| Formula | Space group | System | Theory | Result |
|---|---|---|---|---|
| AuSn4 | I41/a, tetragonal | (110) surface, 6.6 Å thick film | r²SCAN | mean distance to the nearest neighbour 2.842 Å; distance between the film's outermost nuclei 5.291 Å; shortest distance between two atoms 2.783 Å |
| IrRh2Sc3Sn3 | P-62m, hexagonal | (10-10) surface, 19.2 Å thick film | r²SCAN | mean distance to the nearest neighbour 2.735 Å; distance between the film's outermost nuclei 17.41 Å; shortest distance between two atoms 2.653 Å |
| MgZr3Pt2PdAl2 | Amm2 | (110) surface, 5.2 Å film | r²SCAN | mean distance to the nearest neighbour 2.607 Å; distance between the film's outermost nuclei 4.274 Å; shortest distance between two atoms 2.517 Å |
| Ba2O6SeSr | Fm-3m, cubic | (110) surface, 11.8 Å thick film | HSE06 | mean distance to the nearest neighbour 2.034 Å; distance between the film's outermost nuclei 10.97 Å; shortest distance between two atoms 1.722 Å |
| AgCrTe2 | R-3m, rhombohedral | (10-10) surface, 5.7 Å thick film | r²SCAN | mean distance to the nearest neighbour 2.693 Å; distance between the film's outermost nuclei 6.343 Å; shortest distance between two atoms 2.617 Å |
| Hf3NiRu2 | P4/mmm, tetragonal | (110) surface, 4.5 Å thick film | r²SCAN | mean distance to the nearest neighbour 2.573 Å; distance between the film's outermost nuclei 2.243 Å; shortest distance between two atoms 2.532 Å |
| cementite-type CCr3 | - | (001) surface, 8.9 Å thick film | r²SCAN | mean distance to the nearest neighbour 1.995 Å; distance between the film's outermost nuclei 7.436 Å; shortest distance between two atoms 1.918 Å |
| IrLa3Ni2Zn3 | - | thin film exposing the (10-10) face, thickness: approx. 12 Å, indexing: ordered cell, substitution: Ce for outermost La | GGA-PBEsol | mean distance to the nearest neighbour 2.661 Å; height between the outermost atoms 10.78 Å; distance from a replaced site to the nearest atom of the rest of the film 2.567 Å |
| D0a NbPt3 | - | (100) surface, 9.1 Å thick film | r²SCAN | mean distance to the nearest neighbour 2.690 Å; distance between the film's outermost nuclei 6.951 Å; shortest distance between two atoms 2.631 Å |
| K2PdS2 | Immm, orthorhombic | (100) surface, 10.8 Å thick film | r²SCAN | mean distance to the nearest neighbour 2.612 Å; distance between the film's outermost nuclei 9.397 Å; shortest distance between two atoms 2.098 Å |
| Sn2BiSbSe5 | Cm | (010) surface, 5.8 Å film | r²SCAN | mean distance to the nearest neighbour 2.670 Å; distance between the film's outermost nuclei 3.224 Å; shortest distance between two atoms 2.558 Å |
| CoCuSn4 | R-3m, rhombohedral | (11-20) surface, 6.6 Å thick film | r²SCAN | mean distance to the nearest neighbour 2.617 Å; distance between the film's outermost nuclei 4.614 Å; shortest distance between two atoms 2.531 Å |
| AgAu5 | - | thin film exposing the (10-10) face, ~9 Å thick ({11-20} of the parent hexagonal lattice), outermost Au replaced by Ni | GGA-PBEsol | mean distance to the nearest neighbour 2.479 Å; height between the outermost atoms 6.215 Å; distance from a replaced site to the nearest atom of the rest of the film 2.455 Å |
| magnesium telluride | P42/mnm, tetragonal | (100) surface, 11.6 Å thick film | HSE06 | mean distance to the nearest neighbour 2.729 Å; distance between the film's outermost nuclei 8.033 Å; shortest distance between two atoms 2.683 Å |
| RuV3 | Fm-3m, cubic | (110) surface, 4.2 Å thick film | r²SCAN | mean distance to the nearest neighbour 2.427 Å; distance between the film's outermost nuclei 2.049 Å; shortest distance between two atoms 2.416 Å |
| PdTa8 | - | thin film exposing the (100) face, roughly 10 Å in thickness, outermost Ta sites occupied by Ti | GGA-PBEsol | mean distance to the nearest neighbour 2.741 Å; height between the outermost atoms 7.783 Å; distance from a replaced site to the nearest atom of the rest of the film 2.683 Å |